Computed values

crystal	space group	system	theory	computed band gap [eV]
Mg3Zn3S2Te3Se	#8	under uniaxial strain of +1% in the [010] direction	HSE06 hybrid DFT	2.49
Cd4Te3Se	#38	-	RS-DDH	1.41